monoclinic (P21/c) ZrO2 with N on 3.12% of the anion sites and Cl on 3.12% of the anion sites, stress-free, Zr32O60N2Cl2 cell by r²SCAN+rVV10 -> effective coordination number of Zr 6.6, mean bond length of Zr 2.148 Å, effective coordination number of O 3.4, mean bond length of O 2.149 Å, effective coordination number of N 3.8, mean bond length of N 2.105 Å
zinc blende Al0.75Sc0.25N with Zn on 2.08% of the cation sites and Zr on 2.08% of the cation sites, stress-free, one quasi-random Al34Sc12ZrZnN48 cell by r²SCAN+rVV10 -> effective coordination number of Zr 4.0, mean bond length of Zr 2.059 Å, effective coordination number of N 3.8, mean bond length of N 1.940 Å
perovskite BaZrO₃ with 1 Y substituting for Zr and 1 H interstitial per 8 formula units, energetically preferred among sampled configurations, mechanically free, P1 structure by r²SCAN+rVV10 (remark: not checked against measurements) -> effective coordination number of Zr 5.9, largest displacement of Zr from its ideal site 0.11 Å, mean bond length of Y 2.202 Å, shortest bond of Y 2.131 Å, effective coordination number of Y 5.9, largest displacement of Y from its ideal site 0.13 Å
perovskite SrZrO3 with 1 Y for Zr and 1 interstitial H in 8 formula units, lowest arrangement found, stress-free, space group P1 by r²SCAN+rVV10 (remark: not checked against measurements) -> effective coordination number of Zr 5.9, largest displacement of Zr from its ideal site 0.11 Å, mean bond length of Y 2.225 Å, shortest bond of Y 2.196 Å, effective coordination number of Y 5.9, largest displacement of Y from its ideal site 0.02 Å